Simulation summary

Calculations on the gas-phase reaction Zn(SiH3)Cl → Zn(SiH3) + Cl with a collision-limit estimate on PBE0-D3(BJ) (remark: not checked against measurements) yield a log10 k_∞ (s⁻¹), upper bound, 200 °C of -31.6, a log10 k_∞ (s⁻¹), upper bound, 300 °C of -23.1 and a log10 k_∞ (s⁻¹), upper bound, 400 °C of -17.1. With r²SCAN+rVV10, we obtain for the band of the bend of GeH bonded to three Ge (2 modes per cell) at the reacting site before the step Ge-H* + HfCl4 → Ge-Cl* + HfHCl3 on Ge(100)-(2×1), with one H on each dimer atom (1.3 nm² cell) an intensity-weighted band centre (harmonic) of 555 cm^-1 and a harmonic frequency with H replaced by D of 396 cm^-1. With rev-vdW-DF2, we obtain for the HfSe2(1L)/In2S3(1L) stack (polar In2S3, α-In2Se3 prototype) (1×1 on 1×1 cells, the polar layer strained to fit, the polar layer's dipole towards HfSe2, which lies on its fourfold side) (remark: not checked against measurements) an E_VBM − E_vac (top side) of -5.448 eV and a conduction band minimum relative to the top vacuum level of -5.190 eV. Calculations on interstitial O in amorphous Ga-Zn oxide (Ga:Zn = 1:5) (at a site where it rests at charge 0 as a peroxide ion, with O bonded to Zn at 1.93 Å, Zn at 2.08 Å, and O bonded to Zn at 1.94 Å, Zn at 1.98 Å) with DD-PBE0 (remark: a learned potential made the glass; not checked against measurements, and a related check on crystals missed; one site in one model; includes a lasting rearrangement of the glass) yield a (0/2−) charge transition level below the CBM of 1.66 eV and a (0/2−) charge transition level above the VBM of 1.92 eV. With RPBE//rev-vdW-DF2, we obtain for the reaction Co(CO)2* → Co(CO)* + CO* on Si-terminated CoSi2(111) an activation energy (E_a) relative to the adsorbed reactant state of 0.03 eV. Calculations on the aqueous conversion of [CoCl(OH)(H2O)4]⁺ (octahedral, singlet) to [CoCl(OH)(H2O)4]⁺ (octahedral, quintet) with ωB97M-V/SMD//B3LYP-D4 with 12 explicit outer waters and a learned potential's vibrations (remark: not checked against measurements; unsure by about 10 kJ/mol; a species may have a lower form) yield a ΔG⦵ at 25 °C of 23.0 kJ/mol. Calculations on the reaction B-O + HF → B-F + H-O of one molecule with one B-O bond in B- and P-doped silica glass with B:P:Si = 3:2:14 (simulated as Si28B6P4O75) (at one 1.36 Å bond picked as typical, with the attacked B bonded to 3 O, and the leaving O to 1 B and 1 Si at an angle of 124° to the bond) with r²SCAN+rVV10 (remark: this method missed its lab check on reaction energies; the glass is a bond-switching model; the attacked bond doesn't fully break) yield a G(products) − G(reactants) at 25 °C with each gas at 1 bar of 0.18 eV, a G(products) − G(reactants) at 400 °C with each gas at 1 bar of 0.73 eV and a G(products) − G(reactants) at 900 °C with each gas at 1 bar of 1.43 eV. With r²SCAN+rVV10, we obtain for CO on the OH/H-terminated Si0.5Ge0.5(100) surface (OH on each dimer's Si, H on its Ge, on alternate sides of the row) (coverage 0.82 per nm², intact) (remark: not checked against measurements; one random arrangement of the alloy; at best metastable, as a reacted form is lower in r2SCAN+rVV10) an E_ads (negative for stable adsorption) of -0.22 eV. With LAK on r²SCAN geometries, we obtain for an O atom (neighbours Zn at 2.04 Å (which has 5 O), Zn at 2.05 Å (5 O), In at 2.12 Å (3 O), In at 2.20 Å (6 O); 2.85 Å from the defect) at an O vacancy holding one H (charge 0; as H on metal; the missing O was bonded to 3 In; nearest metals In at 2.0 Å, In at 2.2 Å, In at 2.4 Å, Zn at 3.4 Å and Zn at 3.5 Å) in amorphous mixed oxide of indium, gallium and zinc in the atomic proportions 3:1:2 (remark: a learned potential made the glass; it may ionize in a larger cell; this form is never the stable one in HSE06) an integrated s spin density within the atom's PAW sphere of 0.005 electrons and a n_p↑ − n_p↓ within the atomic PAW sphere of 0.045 electrons. Calculations on a Zn atom (bonded to 4 O at 1.98 to 2.03 Å) in amorphous mixed oxide of indium, gallium and zinc in the atomic proportions 2:1:2 (defect-free, quenched sample 2) with LAK on r²SCAN geometries (remark: such values missed their lab check; a learned potential made the glass) yield an electric quadrupole interaction constant C_Q(⁶⁷Zn) of 35.8 MHz. Calculations on V_N in cubic BN (in its lowest form at each charge) with HSE06 (remark: not checked against measurements) yield a V_rel (q = 0) of -1.3 Å^3, a biaxial strain coefficient of the defect formation energy ((001) plane, tensile positive), lowest value over all orientations, charge state 0 of -27 meV/%, a max. slope of formation energy vs. (001) biaxial tensile strain across orientational variants of the defect, charge 0 of 207 meV/%, a strain sensitivity of the defect formation energy under [110] uniaxial tensile stress, signed minimum over orientations (q = 0) of -14 meV/% and a highest slope of formation energy vs. tensile strain among defect orientations, uniaxial stress along [110], charge 0 of 104 meV/%. With CCSD(T)//ωB97X-D3(BJ), we obtain for the SiCl3 + Cl⁻ channel of DEA to gaseous SiCl4 (remark: not checked against measurements) a thermodynamic threshold energy at 0 K of 1.16 eV. Calculations on gaseous Nb(SH)4 (name: tetrakis(sulfanyl)niobium) with ωB97X-D3(BJ) yield a center-to-ligand d_min(Nb–S) of 2.331 Å, a longest Nb(center)–S(ligand) distance of 2.342 Å, a min ∠S-Nb-S of 107 ° and a largest S–Nb–S bond angle of 112 °. With ωB97M-V//r²SCAN+rVV10, we obtain for the reaction Hf* + 4 F* + 4 SiBr4(g) → Hf vacancy + HfBr4(g) + 4 SiFBr3(g) at a top Hf atom (originally bonded to already come out onto the surface, 6.3 Å from its site, and has 6 F) on m-HfO2(-111) fluorinated to 18.3 F per nm² (in a rebuilt form of the surface, 1.31 nm² cell) (remark: r2SCAN+rVV10 missed its lab check on which materials etch; the surface has many rebuilt forms, and lower ones may exist; the surface is metastable, as it has a lower form) an energy of the overall reaction per atom removed of 1.58 eV. Calculations on L10 PtCd with PBEsol + Boltzmann transport (remark: the same calculation in r2SCAN missed its lab check) yield a phonon-limited electrical resistivity along a at 295 K of 4.28 μΩ·cm, a ρ_c(295 K), phonon-limited of 2.52 μΩ·cm and an orientationally averaged phonon-limited resistivity at 295 K of 3.48 μΩ·cm. With r²SCAN+rVV10, we obtain for Mn interstitial within a freestanding 2H-WSe2 monolayer (remark: the same atoms are lower as another defect; such values missed their lab check) a (+/0) charge transition level above the VBM of 0.49 eV, a (+/0) charge transition level below the CBM of 1.22 eV, a defect level ε(+1/0) with respect to the vacuum level of -4.86 eV, a (0/−) charge transition level above the VBM of 1.62 eV, a (0/−) charge transition level below the CBM of 0.09 eV and a defect level ε(0/-1) with respect to the vacuum level of -3.73 eV.